Calculations on Y₂Pt₄GaGe₃ (P4̄m2) with r2SCAN yield a states at the Fermi level of 0.49 per eV per atom.
Calculations on Ca₃Au₂Al₇ (R3̄m) with r2SCAN yield a states at the Fermi level of 0.38 per eV per atom.
With r2SCAN, we obtain for ScTaRu₂ (P4/mmm) a states at the Fermi level of 0.19 per eV per atom.
Calculations on Ti6PdC4 (Cmcm) with r2SCAN yield a states at the Fermi level of 0.35 per eV per atom.
Calculations on La₈CoNiRh₂ (Cmmm) with r2SCAN yield a states at the Fermi level of 0.82 per eV per atom.
Calculations on YMn₁₀Fe₂ (C222₁) with r2SCAN yield a states at the Fermi level of 0.57 per eV per atom.
Calculations on MgNi₃Zn₂ (P4/mmm) with r2SCAN yield a states at the Fermi level of 0.29 per eV per atom.
Calculations on Ca2Ni5C3 (P4/mbm) with r2SCAN yield a states at the Fermi level of 0.60 per eV per atom.
Calculations on SrPuI₄ (C2/m) with r²SCAN+rVV10 yield a states at the Fermi level of 0.099 per eV per atom.
Calculations on PdPtB (Pmn2₁) with r2SCAN yield a states at the Fermi level of 0.26 per eV per atom.
With r2SCAN, we obtain for Sr2Cu4SnGe3 (P-4m2) a states at the Fermi level of 0.37 per eV per atom.
With r²SCAN+rVV10, we obtain for Ba6Pt2CuBr3 (C2/m) a states at the Fermi level of 0.70 per eV per atom.
Calculations on LaY₂Al (Amm2) with r2SCAN yield a states at the Fermi level of 1.05 per eV per atom.
With r2SCAN, we obtain for YMg (P4/nmm) a states at the Fermi level of 0.83 per eV per atom.
With r²SCAN+rVV10, we obtain for La₇Bi₃N₂ (I4/mmm) a states at the Fermi level of 0.82 per eV per atom.
With r2SCAN, we obtain for Zr₄Ag₃Au (P4mm) a states at the Fermi level of 0.55 per eV per atom.
With r²SCAN+rVV10, we obtain for RbNa2Te2 (P21/m) a states at the Fermi level of 0.053 per eV per atom.
Calculations on Li₄AuTl₃ (P4/mmm) with r2SCAN yield a states at the Fermi level of 0.31 per eV per atom.
With r2SCAN, we obtain for V₂Ru₂Ge (R3̄m) a states at the Fermi level of 0.44 per eV per atom.
Calculations on La₄Rh₃ (R3̄m) with r2SCAN yield a states at the Fermi level of 0.36 per eV per atom.
With r2SCAN, we obtain for ordered Hf₁.₅Zr₁.₅In (Pmmm) a states at the Fermi level of 0.72 per eV per atom.
With r²SCAN+U, we obtain for MgFe4P12O36 (P1) a states at the Fermi level of 0.27 per eV per atom.
Calculations on AgAu₄Zn₂Si (R3̄m) with r2SCAN yield a states at the Fermi level of 0.26 per eV per atom.
Calculations on Zr₂AgAl (I4/mmm) with r2SCAN yield a states at the Fermi level of 0.78 per eV per atom.
Calculations on Ni₆RhGa (C2/m) with r2SCAN yield a states at the Fermi level of 1.03 per eV per atom.
Calculations on Fe₅Co₃ (R3̄m) with r2SCAN yield a states at the Fermi level of 0.24 per eV per atom.
Calculations on Co₅ZnGa₄ (P4/mmm) with r2SCAN yield a states at the Fermi level of 0.28 per eV per atom.
Calculations on ordered ZnGa₁.₇₅Al₀.₂₅ (P3̄m1) with r2SCAN yield a states at the Fermi level of 0.31 per eV per atom.
Calculations on PdAuZn (I4mm) with r2SCAN yield a states at the Fermi level of 0.31 per eV per atom.
With r2SCAN, we obtain for Zr₄SnN₃ (P6₃/mmc) a states at the Fermi level of 0.36 per eV per atom.
With r2SCAN, we obtain for Hf2SnN MAX phase (P63/mmc) a states at the Fermi level of 0.37 per eV per atom.
With r2SCAN, we obtain for NiPtAl (I4mm) a states at the Fermi level of 0.42 per eV per atom.